Computed values

Compound; Symmetry; Method; n-type Fermi-level limit below E_C [eV]; p-type doping limit above the VBM [eV]; Higher of the two doping limits, each measured into the gap from its band edge [eV]
In₂(CN₂)₃; R3̄c; the study of doping limits (r²SCAN, against HSE06's band edges); -0.36; 1.38; 1.38